Computed values

Nd2TiO2N2 (Cmce), no spin by r2SCAN meta-GGA => density 6.90 g/cm³
CaAl2Si2-type BaCd<sub>2</sub>As<sub>2</sub> (No. 164) by r²SCAN+rVV10 => density 6.25 g/cm³, energy above competing phases -87 meV/atom, cohesive energy 3.00 eV/atom
Cs<sub>3</sub>Pb<sub>2</sub>I<sub>3</sub>Cl<sub>4</sub> (No. 139) by r²SCAN+rVV10 => density 4.47 g/cm³, energy above competing phases 15 meV/atom, cohesive energy 3.16 eV/atom
Li<sub>2</sub>TiP<sub>2</sub> (No. 122) by r²SCAN+rVV10 => density 2.17 g/cm³, energy above competing phases 256 meV/atom, cohesive energy 3.77 eV/atom
BaBO<sub>2</sub>(OH) (No. 14) by r2SCAN meta-GGA => density 4.47 g/cm³, energy above competing phases -10 meV/atom, cohesive energy 5.71 eV/atom
BaPd<sub>2</sub>Al<sub>2</sub> (No. 139) by DFT (PBEsol) => density 6.40 g/cm³, states at Fermi level 0.50 per eV per atom
Zr<sub>3</sub>Be<sub>2</sub>C<sub>4</sub> (No. 166) by r²SCAN+rVV10 => density 5.68 g/cm³, energy above competing phases 50 meV/atom, cohesive energy 7.02 eV/atom, states at Fermi level 0.11 per eV per atom
La<sub>2</sub>Si<sub>3</sub>B (No. 44) by r²SCAN+rVV10 => density 5.31 g/cm³, cohesive energy 5.48 eV/atom, states at Fermi level 0.378 per eV per atom
ScCuP<sub>2</sub> (No. 129) by r²SCAN+rVV10 => density 4.76 g/cm³, energy above competing phases 26 meV/atom, cohesive energy 4.77 eV/atom, states at Fermi level 0.19 per eV per atom
TiVGaC (No. 187) by r2SCAN meta-GGA => density 5.96 g/cm³, energy above competing phases 5 meV/atom, cohesive energy 5.67 eV/atom, states at Fermi level 0.46 per eV per atom
RaBaI<sub>2</sub>F<sub>2</sub> (No. 99) by r2SCAN meta-GGA => density 5.97 g/cm³, energy above competing phases 3 meV/atom, cohesive energy 4.46 eV/atom
Ca<sub>2</sub>Mg<sub>4</sub>Zn<sub>5</sub> (No. 72) by DFT (PBEsol) => density 3.72 g/cm³, states at Fermi level 0.50 per eV per atom